Simulation summary

Crystal; Symmetry; System; Functional; Remark; Result
Bi2Sb2S3Te3; Cm; biaxially strained by +2% in the (010) plane; HSE06@PBE; -; computed band gap 1.0 eV
AuAl; R-3m; -; DFT-LDA; -; volume 16 Å³/atom
Bi2O3; P-3m1; at 4.5 GPa; DFT (PBE); -; lowest optical phonon at the zone centre (negative if imaginary) 66.32 cm⁻¹
Zn2InAl3O8; R-3m; at 12 GPa; DFT (PBE); -; computed smallest direct gap 3.317 eV
W2S3Te; P3m1; -; PBE+D3(BJ); -; formation energy -0.7 eV/atom
AgCrSeTe; R3m; biaxially strained by +3% in the (0001) plane; DFT (PBEsol); -; net magnetic moment 0.8 μB/atom
HfSe2; -; two-dimensional (2D) nanosheet, in the TiSe2 lattice; r2SCAN meta-GGA; -; electron affinity 5.1 eV
MnFeNi2P2; Pmn21; +2% uniaxial strain along [100]; DFT (PBEsol); -; "density of states within about 0.4 eV of the Fermi level 0.713 states/eV per atom; spin polarisation near the Fermi level -46.52 %; largest spin moment on one atom 1.973 μB"
Sn6Pb2SSe5Te2; Pm; -; DFT (PBE); doubtful: it includes the strain energy of another functional's geometry; formation energy -0.4 eV/atom
Sb4NBr; P3m1; in the Sb4NI lattice; DFT (PBE); -; density of states within about 0.4 eV of the Fermi level 0.398 states/eV per atom
HfSn3O8; I-42m; -; r²SCAN+rVV10; -; hole mass (harmonic mean over directions) 1.576 m_e
KCuH3; I4/mcm; +1.5% biaxial strain in the (001) plane; DFT (PBE); -; "lattice constant a 5.980 Å; lattice constant c 6.995 Å; density 2.806 g/cm³; mean distance to the nearest neighbour 1.852 Å; shortest distance from H to its first shell of neighbours 1.572 Å; longest distance from H to its first shell of neighbours 1.749 Å"